compound; symmetry; functional; maximum Stoner product Iχ_0
ZrSc4O; C2/c; linear response in LDA; 0.63
NiAs-type ScTe; -; linear response in LDA; 0.45